- Ga4CdAs4Se in No. 160, +1% uniaxial strain along [11-20]: CHGNet 0.3.0+D3(BJ) (machine-learned potential) energy relative to the unstrained cell 0.199 meV/atom, uniaxial stress, positive in tension 0.228 GPa
- LiYbCd in P-6m2, -4.5% uniaxial strain along [11-20]: r2SCAN (remark: doubtful) energy relative to the unstrained cell 6.180 meV/atom
- Ta-W-Mo compound TaW5Mo in No. 42, -1.5% biaxial strain in the (001) plane: r2SCAN (remark: doubtful) energy relative to the unstrained cell 12.15 meV/atom
- Ga3Al3As2Sb4 in P3m1, -0.8% biaxial strain in the (10-10) plane: r2SCAN energy relative to the unstrained cell 1.279 meV/atom, mean in-plane stress, positive in tension -0.973 GPa
- Ta-Co-Ni compound TaCo2Ni in No. 119, +1.5% shear strain between [100] and [001]: SevenNet-l3i5 (machine-learned potential) energy relative to the unstrained cell 0.710 meV/atom, shear stress 1.236 GPa
- cadmium zinc oxide CdZnO2 in No. 156, -1% uniaxial strain along [1-100]: r2SCAN energy relative to the unstrained cell 0.341 meV/atom, uniaxial stress, positive in tension -0.760 GPa
- Mg3TiRh4 in P4/mmm, +2.4% uniaxial strain along [001]: r²SCAN-L (remark: doubtful) energy relative to the unstrained cell 2.661 meV/atom
- Ba3BiAs4 in Immm, +1.5% uniaxial strain along [001]: PBEsol energy relative to the unstrained cell 0.937 meV/atom, uniaxial stress, positive in tension 0.661 GPa
- magnesium ruthenium hydride Mg2RuH6 in No. 225, -1% uniaxial strain along [111]: r2SCAN energy relative to the unstrained cell 0.397 meV/atom, uniaxial stress, positive in tension -1.405 GPa
- SiO2 in No. 182, -1.6% uniaxial strain along [11-20]: HSE06 (remark: doubtful: the cell's symmetry or starting geometry may have kept it from a lower structure) energy relative to the unstrained cell 1.293 meV/atom
- B11 AuTi, -1.6% uniaxial strain along [001]: CHGNet 0.3.0 (machine-learned potential) (remark: doubtful: it relaxed to a cell whose proportions differ from the given one's by over 8%) energy relative to the unstrained cell 1.227 meV/atom, uniaxial stress, positive in tension -1.436 GPa
- HfZrAg8 in C2/m, +3.6% uniaxial strain along [100]: HSE06 (remark: doubtful) energy relative to the unstrained cell 3.796 meV/atom